Relaxed structures from a DFT study of Ga on Al's site near the interface of amorphous Al2O3 on amorphous InGa3Zn2O8

They can include metastable forms and reference structures, such as a clean host or a free molecule. Learned potentials proposed many of the starting structures, and made any amorphous part.

A periodic cell (Al51Ga31In10O158Zn20, charge +2), relaxed in r2SCAN:
270
Lattice="11 0 0 0 11 0 0 0 25.3497" pbc="T T T"
Ga 8.301 4.36 0.134
In 2.464 3.823 0.259
Ga 7.224 7.548 0.262
O 7.953 9.24 0.262
O 0.38 9.99 0.303
Zn 7.153 0.073 0.513
O 5.515 6.951 0.545
Zn 3.614 0.75 0.681
Ga 5.412 5.061 0.994
O 8.312 6.072 0.996
Ga 3.483 7.277 0.986
Ga 9.687 9.199 0.982
O 5.734 3.139 1.171
O 3.561 5.381 1.175
O 1.619 7.847 1.244
In 0.153 6.359 1.445
Zn 10.873 3.034 1.516
O 8.979 3.402 1.495
O 0.243 1.159 1.669
O 2.927 2.337 1.667
O 3.362 10.195 1.758
Zn 1.526 9.791 1.92
O 6.217 0.319 2.198
O 9.023 10.558 2.189
O 9.906 7.849 2.42
O 0.446 4.572 2.517
Ga 6.066 2.085 2.605
O 3.987 7.825 2.731
O 5.912 5.462 2.809
O 7.162 8.035 2.831
Zn 8.363 6.496 2.931
Ga 10.315 0.478 3.124
Zn 8.716 3.745 3.329
Ga 5.62 7.239 3.348
In 7.331 10.018 3.443
Ga 2.819 2.07 3.451
Ga 3.94 9.955 3.466
O 0.441 9.948 3.603
O 7.355 2.45 3.846
O 4.664 2.543 3.85
Zn 4.706 4.56 3.943
O 0.979 6.801 3.858
Ga 10.782 8.202 4.026
O 2.92 0.416 4.16
Ga 1.23 4.872 4.152
O 9.998 1.923 4.272
Zn 2.825 7.199 4.256
O 8.679 5.314 4.381
O 5.487 9.776 4.43
O 1.784 3.032 4.586
O 3.1 5.299 4.757
O 3.015 8.956 4.997
O 8.639 10.702 4.956
Ga 8.288 1.544 5.193
O 5.251 7.237 5.178
Zn 1.678 10.406 5.16
Ga 5.396 2.44 5.595
O 5.852 4.238 5.644
O 10.057 8.05 5.669
Zn 10.664 2.934 5.889
O 0.489 4.733 5.883
Ga 4.66 8.869 5.983
O 6.618 1.177 6.085
In 7.741 4.977 6.266
Zn 4.731 5.885 6.382
O 8.72 2.891 6.488
In 2.394 3.877 6.596
Zn 10.711 6.361 6.646
In 9.104 9.604 6.712
O 0.603 10.316 6.7
O 3.975 2.427 6.77
O 4.522 10.466 7.002
O 7.07 9.18 7.219
Ga 6.303 10.837 7.364
O 0.911 2.476 7.454
O 9.134 5.787 7.504
O 1.321 7.069 7.489
O 6.259 6.035 7.614
Zn 1.5 0.622 7.784
O 3.639 5.112 7.763
O 4.22 8.052 7.766
Ga 0.856 8.771 7.786
O 8.851 0.283 8.064
Ga 4.426 1.909 8.476
In 8.021 2.225 8.476
O 10.11 8.9 8.495
O 6.116 1.17 8.696
Zn 2.885 6.753 8.715
Ga 3.853 9.79 8.681
In 6.178 7.833 8.797
O 3.127 0.732 8.919
Ga 5.396 4.838 8.924
O 2.035 9.498 8.947
O 7.102 4.038 8.984
Ga 0.344 2.746 9.244
Zn 8.771 5.151 9.284
O 9.615 3.236 9.523
O 5.473 9.695 9.645
O 0.243 0.876 9.714
O 4.5 3.296 9.672
O 1.631 3.953 9.791
Ga 9.589 10.917 9.766
O 4.862 6.313 9.95
Ga 9.514 7.907 9.928
O 7.803 7.26 9.956
O 10.125 6.24 10.331
Zn 1.895 0.038 10.392
O 8.199 0.987 10.547
Zn 6.29 0.225 10.574
O 2.181 6.934 10.641
Ga 3.078 3.337 10.831
O 9.785 9.473 10.994
In 0.8 5.416 11.153
O 3.003 9.822 11.346
O 2.441 1.759 11.542
In 9.126 2.56 11.657
Zn 7.82 6.294 11.746
Ga 4.401 6.375 11.748
O 10.993 3.511 11.947
Ga 2.211 8.311 11.917
O 5.306 1.034 12.043
O 3.506 4.677 12.038
O 8.226 4.45 12.138
O 6.06 6.899 12.388
Zn 3.674 0.177 12.548
O 10.287 1.089 12.837
Ga 1.07 1.561 12.819
Ga 9.849 9.085 12.837
O 3.489 7.463 12.995
O 8.496 7.818 12.954
O 0.636 8.318 12.991
O 0.631 5.626 13.266
Ga 6.174 1.867 13.392
O 1.952 0.07 13.512
Ga 6.73 8.233 13.516
O 8.021 2.111 13.617
O 5.983 3.68 13.651
Al 0.046 4.039 13.659
Zn 4.105 4.137 13.761
Al 7.825 4.072 13.826
O 6.574 10.029 13.753
O 1.274 2.856 14.088
Al 0.723 7.037 14.259
O 9.729 10.012 14.419
Ga 9.45 0.934 14.587
O 9.558 4.015 14.596
O 7.514 5.583 14.791
Al 3.75 7.482 14.828
O 4.219 5.688 15.023
O 5.523 1.351 15.1
O 5.793 7.598 15.078
O 3.367 9.292 15.074
Al 2 10.458 15.138
O 2.098 6.765 15.273
O 10.356 7.261 15.31
Al 6.494 10.837 15.29
O 3.303 3.411 15.502
Al 5.895 5.77 15.616
Al 8.803 6.468 15.715
O 8.089 0.351 15.9
O 10.562 1.88 15.914
Al 1.468 2.486 15.855
Al 2.573 5.106 15.885
Al 9.974 8.974 15.902
O 2.317 0.929 16.047
O 8.306 8.195 16.085
O 0.689 9.635 16.061
Al 4.816 2.681 16.155
O 0.868 4.259 16.177
Al 9.891 3.563 16.402
O 5.862 4.103 16.47
O 5.77 9.799 16.494
Al 6.623 8.205 16.706
Al 4.1 9.367 16.697
O 8.174 2.847 16.946
O 9.059 5.174 16.935
O 4.11 7.652 16.978
O 6.737 6.358 17.175
Al 7.393 4.394 17.338
Al 8.069 1.185 17.469
O 4.396 1.916 17.649
O 2.712 5.3 17.628
O 2.961 10.166 17.665
O 1.62 2.495 17.817
Al 1.196 9.591 17.794
Al 2.764 0.999 17.919
Al 2.971 6.974 18.129
Al 1.256 4.314 18.216
O 10.286 9.076 18.173
O 6.641 0.577 18.326
O 10.37 3.441 18.263
O 1.493 7.921 18.258
O 6.943 8.533 18.435
O 9.432 0.771 18.526
O 0.979 0.174 18.616
Al 0.004 1.774 18.573
O 0.208 5.699 18.674
Al 7.344 6.833 18.9
Al 9.544 5.021 19.016
Al 10.838 7.419 18.97
O 7.594 4.745 19.07
O 9.083 6.837 19.122
Al 5.234 1.516 19.186
Al 6.486 10.042 19.361
Al 9.532 10.197 19.387
O 3.51 0.899 19.659
O 3.622 6.772 19.744
O 4.864 9.294 19.714
O 1.967 4.211 20.004
O 6.097 2.841 20.106
O 6.101 6.443 20.115
O 0.537 1.865 20.291
O 8.032 9.942 20.284
Al 1.071 0.117 20.491
Al 6.242 4.646 20.453
O 5.814 0.399 20.61
O 2.204 9.704 20.595
Al 3.064 5.424 20.708
O 0.273 7.465 20.713
Al 4.964 7.757 20.659
Al 3.878 10.448 20.673
O 9.804 4.73 20.798
O 10.524 10.289 20.811
Al 1.425 3.017 21.215
O 4.482 4.528 21.291
Al 6.663 1.732 21.46
Al 0.206 5.756 21.552
Al 1.85 8.147 21.569
O 6.333 8.473 21.739
O 1.972 6.258 21.81
O 3.701 8.182 21.917
O 8.352 2.213 21.986
O 7.246 4.767 21.961
Al 7.726 9.482 21.983
Al 8.836 3.968 22.085
O 2.81 2.42 22.185
O 1.121 0.364 22.287
O 0.627 4.026 22.379
O 3.991 10.929 22.465
Al 4.25 3.346 22.606
Al 10.746 10.163 22.623
O 7.201 0.028 22.838
O 5.721 2.377 22.816
O 9.244 9.008 22.765
Al 2.581 0.844 23.029
O 10.374 6.083 23.059
O 0.943 8.818 23.072
O 5.063 6.315 23.236
Al 6.649 5.718 23.333
Al 8.503 1.232 23.51
Al 4.388 7.882 23.517
Al 5.446 10.769 23.481
Al 9.499 7.455 23.614
O 10.057 0.454 23.879
O 9.241 3.95 23.882
O 7.817 6.916 23.894
Al 0.007 4.355 23.979
O 5.539 9.117 24.021
O 4.116 3.442 24.368
O 3.017 7.974 24.64
O 2.174 0.713 24.702
Al 5.84 2.571 24.728
O 6.589 4.499 24.709
Al 1.204 8.441 24.821
O 5.219 0.796 24.91
O 7.574 1.782 24.881
O 0.517 2.78 24.953
O 10.41 7.773 25.122
Al 0.439 0.881 25.182
O 0.942 5.278 25.168

A periodic cell (Al51Ga31In10O158Zn20, charge +1, net moment 1 μB), relaxed in r2SCAN:
270
Lattice="11 0 0 0 11 0 0 0 25.3497" pbc="T T T"
O 7.865 9.365 0.19
Ga 8.317 3.874 0.272
O 0.249 9.886 0.271
In 2.463 3.819 0.456
O 5.427 7.117 0.615
Zn 7.492 0.285 0.66
Zn 3.596 0.634 0.681
Ga 9.553 9.068 0.938
Ga 5.466 5.163 0.977
Ga 3.398 7.273 0.986
O 8.94 5.444 1.128
O 5.731 3.167 1.221
O 3.611 5.388 1.204
O 1.492 7.757 1.238
In 10.986 6.166 1.291
O 2.972 2.223 1.689
O 8.942 2.803 1.651
O 3.286 10.022 1.667
O 0.336 0.94 1.796
Zn 10.878 2.818 1.765
Zn 1.413 9.718 1.915
O 8.951 10.527 2.13
O 6.232 0.32 2.16
O 0.769 4.413 2.334
O 9.833 7.766 2.326
Ga 6.001 2.056 2.622
Zn 8.263 6.385 2.732
O 5.974 5.494 2.784
O 3.903 7.765 2.777
O 7.195 7.982 2.989
Ga 10.239 0.33 3.193
Zn 8.643 3.664 3.309
Ga 5.591 7.26 3.362
Ga 3.832 9.79 3.405
In 7.258 9.985 3.445
Ga 2.804 1.965 3.471
O 0.348 9.796 3.612
O 0.905 6.669 3.841
O 7.241 2.419 3.945
O 4.62 2.509 3.873
Zn 4.745 4.546 3.898
Ga 10.68 8.038 3.96
O 2.838 0.272 4.074
Ga 1.25 4.766 4.085
O 9.988 1.843 4.284
O 8.675 5.25 4.294
Zn 2.744 7.101 4.306
O 5.394 9.719 4.371
O 1.743 2.906 4.595
O 3.085 5.189 4.678
O 8.651 10.658 4.898
O 2.933 8.864 5.03
Zn 1.597 10.306 5.126
Ga 8.29 1.501 5.209
O 5.18 7.198 5.184
Ga 5.48 2.431 5.563
O 5.886 4.244 5.607
O 10.015 7.976 5.638
O 0.504 4.674 5.827
Zn 10.683 2.883 5.876
Ga 4.597 8.829 5.968
O 6.639 1.115 6.112
In 7.788 4.994 6.21
Zn 4.783 5.824 6.406
O 8.728 2.859 6.487
In 2.425 3.838 6.541
Zn 10.739 6.309 6.6
O 4.037 2.416 6.736
In 9.115 9.563 6.682
O 0.554 10.28 6.689
O 4.516 10.428 6.982
O 7.085 9.15 7.205
O 0.941 2.439 7.444
Ga 6.292 10.79 7.393
O 9.178 5.725 7.487
O 1.332 7.038 7.466
O 6.303 5.985 7.644
O 3.627 5.07 7.748
Zn 1.498 0.573 7.761
O 4.206 8.033 7.784
Ga 0.853 8.731 7.769
O 8.853 0.252 8.061
Ga 4.432 1.91 8.451
In 8.024 2.211 8.464
O 10.109 8.844 8.46
O 6.115 1.158 8.695
Zn 2.891 6.697 8.684
Ga 3.847 9.773 8.669
In 6.177 7.807 8.762
O 3.135 0.729 8.897
Ga 5.45 4.815 8.947
O 2.017 9.519 8.911
O 7.125 3.984 9.11
Ga 0.364 2.732 9.216
Zn 8.773 5.121 9.255
O 9.64 3.211 9.513
O 5.485 9.697 9.611
O 0.246 0.871 9.715
O 4.504 3.283 9.665
O 1.627 3.95 9.797
Ga 9.587 10.927 9.764
Ga 9.503 7.895 9.9
O 4.868 6.293 9.951
O 7.783 7.3 9.969
O 10.087 6.228 10.347
Zn 1.902 0.05 10.37
Zn 6.285 0.232 10.559
O 8.2 0.987 10.553
O 2.159 6.937 10.617
Ga 3.086 3.347 10.819
O 9.802 9.47 10.963
In 0.783 5.416 11.137
O 3.004 9.83 11.326
O 2.447 1.767 11.537
In 9.121 2.591 11.634
Zn 7.825 6.312 11.726
Ga 4.417 6.384 11.742
Ga 2.209 8.314 11.883
O 5.31 1.04 12.041
O 10.985 3.533 11.96
O 3.519 4.688 12.03
O 8.226 4.474 12.146
O 6.065 6.912 12.402
Zn 3.665 0.194 12.531
O 10.286 1.113 12.822
Ga 1.069 1.574 12.806
Ga 9.856 9.1 12.802
O 8.5 7.843 12.95
O 3.492 7.486 12.977
O 0.641 8.333 12.972
O 0.657 5.637 13.26
Ga 6.183 1.886 13.379
O 1.95 0.08 13.511
Ga 6.738 8.257 13.513
O 8.027 2.138 13.613
O 5.988 3.697 13.666
Al 0.057 4.06 13.67
Al 7.825 4.107 13.828
Zn 4.114 4.176 13.754
O 6.585 10.053 13.76
O 1.281 2.863 14.076
Al 0.737 7.053 14.239
O 9.736 10.043 14.379
Ga 9.45 0.969 14.569
O 9.557 4.049 14.6
O 7.517 5.628 14.791
Al 3.756 7.52 14.807
O 4.231 5.734 15.021
O 5.537 1.382 15.092
O 5.801 7.645 15.086
O 3.367 9.318 15.088
Al 2.003 10.492 15.148
O 2.108 6.809 15.269
O 10.355 7.289 15.27
Al 6.5 10.868 15.293
O 3.322 3.453 15.485
Al 5.904 5.83 15.63
Al 8.805 6.51 15.717
Al 1.485 2.532 15.842
Al 9.985 9.002 15.832
O 8.1 0.387 15.897
O 10.556 1.915 15.912
Al 2.588 5.15 15.884
O 2.322 0.973 16.04
Al 4.846 2.736 16.128
O 0.89 4.302 16.127
O 8.33 8.244 16.103
O 0.678 9.675 16.079
Al 9.871 3.593 16.394
O 5.872 4.165 16.474
O 5.775 9.836 16.503
Al 6.638 8.248 16.732
Al 4.103 9.396 16.712
O 9.045 5.217 16.938
O 8.161 2.892 16.971
O 4.133 7.686 17.016
O 6.75 6.421 17.192
Al 7.387 4.452 17.366
Al 8.078 1.218 17.472
O 4.437 1.982 17.623
O 2.719 5.327 17.633
O 2.978 10.231 17.667
O 1.639 2.558 17.802
Al 1.2 9.645 17.819
Al 2.794 1.068 17.908
O 10.391 3.49 18.212
Al 1.216 4.376 18.177
Al 2.995 6.997 18.16
O 6.649 0.617 18.325
O 1.56 7.999 18.317
O 10.355 9.107 18.285
O 9.443 0.794 18.524
Al 0.009 1.819 18.535
O 0.192 5.795 18.499
O 6.954 8.592 18.457
O 0.996 0.24 18.616
Al 9.576 5.115 18.964
Al 7.371 6.897 18.965
Al 10.915 7.45 19.035
O 7.603 4.861 19.084
Al 5.283 1.625 19.175
O 9.121 6.923 19.207
Al 6.474 10.098 19.367
Al 9.525 10.228 19.416
O 3.542 1.043 19.633
O 3.614 6.75 19.777
O 4.863 9.344 19.799
O 6.206 2.895 20.092
O 1.811 4.313 20.053
O 6.131 6.543 20.209
O 0.501 1.921 20.264
O 8.012 10.013 20.308
Al 1.036 0.214 20.5
Al 6.295 4.704 20.498
O 5.792 0.484 20.608
O 2.259 9.9 20.597
O 9.934 4.737 20.671
Al 3.076 5.368 20.689
Al 4.918 7.81 20.737
Al 3.959 10.643 20.667
O 0.59 7.316 20.767
O 10.541 10.284 20.836
Al 1.355 3.045 21.239
O 4.509 4.47 21.179
Al 6.716 1.809 21.503
Al 1.811 8.45 21.517
Al 0.271 5.693 21.63
O 8.401 2.386 21.934
O 3.537 8.059 21.927
O 6.292 8.593 21.878
O 7.314 4.856 22.018
Al 7.693 9.659 22.021
Al 9.007 4.203 22.109
O 2.753 2.51 22.232
O 2.22 5.838 22.214
O 1.063 0.468 22.298
O 0.413 3.909 22.431
O 3.979 0.032 22.459
Al 4.221 3.451 22.64
Al 10.681 10.247 22.672
O 7.191 0.244 22.794
O 5.71 2.494 22.832
O 9.955 5.989 22.821
O 9.174 9.06 22.789
Al 2.546 0.894 23.058
O 0.898 8.895 23.052
Al 3.434 6.824 23.181
O 4.931 6.003 23.292
Al 6.602 5.665 23.425
Al 8.629 1.606 23.53
Al 5.451 10.911 23.465
Al 9.303 7.424 23.559
O 10.019 0.538 23.922
O 5.568 9.222 23.884
O 9.286 3.623 23.955
O 7.619 7.005 23.963
Al 0.047 3.942 24.127
O 4.055 3.45 24.419
O 2.762 7.639 24.561
O 2.14 0.569 24.708
Al 5.726 2.607 24.774
O 6.657 4.538 24.846
Al 1.063 8.353 24.807
O 5.162 0.867 24.905
O 7.546 1.941 24.904
O 0.94 5.149 25.02
O 10.317 7.673 24.997
Ga 6.56 8.176 24.994
O 0.544 2.59 25.146
Al 0.439 0.745 25.279

A periodic cell (Al51Ga31In10O158Zn20, charge +2), relaxed in r2SCAN:
270
Lattice="11 0 0 0 11 0 0 0 25.3497" pbc="T T T"
O 7.868 9.417 0.155
Ga 8.332 3.902 0.293
O 0.245 9.902 0.269
In 2.484 3.833 0.463
O 5.424 7.219 0.562
Zn 7.526 0.34 0.685
Zn 3.616 0.613 0.676
Ga 9.555 9.088 0.939
Ga 5.485 5.222 0.971
Ga 3.406 7.33 0.974
O 3.639 5.434 1.121
O 8.96 5.467 1.129
O 5.746 3.198 1.249
O 1.505 7.78 1.229
In 0.014 6.181 1.31
O 3.298 9.988 1.637
O 3.014 2.222 1.669
O 8.961 2.814 1.654
O 0.348 0.946 1.814
Zn 10.894 2.825 1.787
Zn 1.413 9.751 1.923
O 8.954 10.551 2.114
O 6.24 0.342 2.163
O 0.827 4.41 2.308
O 9.838 7.787 2.317
Ga 6.003 2.072 2.644
Zn 8.273 6.398 2.742
O 5.974 5.542 2.766
O 3.911 7.757 2.775
O 7.207 8.005 2.962
Ga 10.234 0.337 3.214
Zn 8.667 3.659 3.328
Ga 5.605 7.303 3.389
Ga 3.831 9.774 3.389
In 7.262 10.003 3.447
Ga 2.819 1.969 3.458
O 0.347 9.805 3.611
O 0.895 6.663 3.796
O 7.252 2.433 3.948
O 4.623 2.522 3.879
Zn 4.773 4.568 3.904
O 2.837 0.262 4.029
Ga 10.683 8.045 3.958
Ga 1.268 4.759 4.076
O 9.984 1.871 4.281
O 8.672 5.258 4.294
Zn 2.732 7.1 4.294
O 5.396 9.688 4.347
O 1.755 2.904 4.58
O 3.093 5.198 4.661
O 8.677 10.672 4.878
O 2.934 8.861 5.015
Zn 1.61 10.316 5.123
Ga 8.286 1.508 5.217
O 5.196 7.195 5.197
Ga 5.475 2.433 5.574
O 5.885 4.247 5.605
O 10.012 7.974 5.63
O 0.508 4.677 5.809
Zn 10.667 2.899 5.892
Ga 4.592 8.822 5.969
O 6.628 1.098 6.088
In 7.783 5.003 6.214
Zn 4.774 5.825 6.417
O 8.716 2.862 6.494
In 2.42 3.833 6.54
Zn 10.739 6.306 6.597
O 4.03 2.413 6.736
In 9.112 9.562 6.675
O 0.559 10.281 6.678
O 4.509 10.425 6.968
O 7.081 9.148 7.188
O 0.932 2.442 7.439
O 1.336 7.039 7.444
Ga 6.285 10.785 7.389
O 9.182 5.72 7.487
O 6.301 5.977 7.647
O 3.616 5.065 7.746
Zn 1.489 0.575 7.759
O 4.203 8.027 7.777
Ga 0.853 8.729 7.759
O 8.848 0.25 8.051
O 10.107 8.837 8.447
Ga 4.424 1.907 8.452
In 8.018 2.208 8.472
O 6.11 1.159 8.683
Zn 2.881 6.692 8.682
Ga 3.84 9.77 8.659
In 6.174 7.804 8.757
O 3.128 0.723 8.892
O 2.013 9.509 8.908
Ga 5.451 4.811 8.956
O 7.123 3.982 9.123
Ga 0.359 2.726 9.216
Zn 8.772 5.114 9.254
O 9.636 3.206 9.514
O 5.483 9.7 9.592
O 0.242 0.863 9.707
O 4.499 3.279 9.665
O 1.62 3.942 9.796
Ga 9.582 10.921 9.755
O 4.859 6.292 9.947
Ga 9.499 7.886 9.885
O 7.776 7.3 9.966
Zn 1.895 0.038 10.364
O 10.077 6.222 10.351
O 8.194 0.981 10.545
Zn 6.278 0.229 10.552
O 2.145 6.927 10.61
Ga 3.078 3.338 10.816
O 9.799 9.461 10.95
In 0.773 5.405 11.137
O 2.996 9.82 11.324
O 2.44 1.758 11.537
In 9.11 2.584 11.631
Zn 7.822 6.303 11.719
Ga 4.41 6.373 11.735
Ga 2.196 8.304 11.873
O 5.304 1.031 12.039
O 10.976 3.518 11.96
O 3.511 4.68 12.027
O 8.222 4.466 12.155
O 6.057 6.892 12.405
Zn 3.654 0.19 12.524
O 10.271 1.104 12.819
Ga 1.055 1.563 12.797
Ga 9.845 9.087 12.783
O 8.49 7.832 12.949
O 3.477 7.472 12.968
O 0.631 8.318 12.971
O 0.654 5.615 13.264
Ga 6.174 1.872 13.379
O 1.935 0.069 13.507
Ga 6.726 8.243 13.506
O 8.018 2.125 13.62
O 5.981 3.683 13.677
Al 0.039 4.043 13.67
Zn 4.11 4.158 13.743
Al 7.813 4.096 13.834
O 6.571 10.037 13.761
O 1.252 2.838 14.085
Al 0.728 7.035 14.234
O 9.721 10.033 14.36
Ga 9.432 0.958 14.561
O 9.544 4.037 14.614
O 7.506 5.611 14.809
Al 3.74 7.499 14.786
O 4.217 5.717 15.015
O 5.527 1.369 15.094
O 5.785 7.631 15.087
O 3.338 9.29 15.092
Al 1.979 10.471 15.138
O 2.095 6.789 15.274
O 10.342 7.269 15.263
Al 6.485 10.854 15.291
O 3.309 3.426 15.474
Al 5.887 5.818 15.633
Al 8.796 6.492 15.725
Al 1.467 2.502 15.843
Al 9.969 8.984 15.792
O 8.086 0.372 15.901
O 10.534 1.892 15.934
Al 2.574 5.116 15.861
O 2.308 0.941 16.048
Al 4.837 2.723 16.125
O 0.873 4.275 16.134
O 8.323 8.229 16.111
O 0.654 9.657 16.086
Al 9.855 3.576 16.4
O 5.853 4.157 16.486
O 5.757 9.826 16.504
Al 6.622 8.237 16.725
Al 4.086 9.376 16.703
O 8.141 2.884 17.005
O 9.031 5.206 16.962
O 4.133 7.672 17.041
O 6.73 6.415 17.205
Al 7.362 4.45 17.381
Al 8.07 1.2 17.473
O 4.436 1.969 17.627
O 2.709 5.281 17.611
O 2.982 10.208 17.691
O 1.631 2.532 17.805
Al 1.191 9.628 17.823
Al 2.796 1.048 17.907
Al 2.958 6.949 18.115
O 10.383 3.478 18.218
Al 1.202 4.347 18.16
O 6.647 0.594 18.349
O 1.563 7.982 18.324
O 10.372 9.093 18.335
O 9.423 0.769 18.544
Al 10.996 1.799 18.525
O 0.202 5.785 18.502
O 6.931 8.587 18.455
O 0.99 0.225 18.624
Al 9.579 5.118 18.949
Al 7.363 6.903 18.975
Al 10.913 7.439 19.039
O 7.558 4.894 19.105
Al 5.289 1.611 19.176
O 9.115 6.919 19.2
Al 6.481 10.08 19.382
Al 9.522 10.204 19.433
O 3.572 1.016 19.641
O 3.592 6.651 19.734
O 4.903 9.314 19.902
O 6.218 2.899 20.084
O 1.803 4.27 20.054
O 0.472 1.905 20.261
O 6.146 6.61 20.299
O 8.005 9.926 20.332
Al 1.014 0.207 20.497
Al 6.305 4.717 20.519
O 5.84 0.474 20.645
Al 4.765 7.714 20.63
O 2.247 9.898 20.604
O 9.934 4.761 20.661
Al 3.065 5.295 20.704
Al 3.945 10.625 20.69
O 0.583 7.315 20.778
O 10.515 10.298 20.869
Al 1.316 3.022 21.247
O 4.529 4.443 21.223
Al 6.813 1.831 21.44
Al 1.778 8.459 21.524
Al 0.271 5.69 21.622
O 8.447 2.459 21.922
O 3.505 8.023 21.892
O 7.305 4.846 22.046
Al 9.036 4.25 22.121
Al 7.812 9.767 22.072
O 2.727 2.494 22.236
O 2.214 5.802 22.213
O 1.057 0.477 22.295
O 6.259 8.877 22.279
O 0.381 3.903 22.432
O 3.962 0.034 22.463
Al 4.233 3.345 22.62
Al 10.704 10.277 22.708
O 7.349 0.35 22.778
O 5.671 2.27 22.797
O 9.944 5.987 22.815
O 9.227 9.079 22.833
Al 2.528 0.879 23.069
O 0.909 8.914 23.062
Al 3.408 6.806 23.178
Al 5.524 0.223 23.312
O 4.96 6.108 23.277
Al 6.602 5.694 23.433
Al 8.67 1.682 23.538
Al 9.33 7.43 23.571
O 5.769 9.347 23.603
O 10.042 0.586 23.942
O 7.627 7.045 23.936
O 9.301 3.632 23.978
Al 0.066 3.95 24.143
O 4.111 3.433 24.391
O 2.772 7.679 24.539
O 2.143 0.563 24.718
Al 1.071 8.374 24.818
O 5.208 0.843 24.924
O 7.546 1.993 24.903
Al 5.737 2.612 24.853
O 6.659 4.578 24.857
O 0.962 5.17 25.01
O 10.331 7.679 25.004
Ga 6.593 8.224 24.966
O 0.58 2.606 25.159
Al 0.447 0.763 25.301
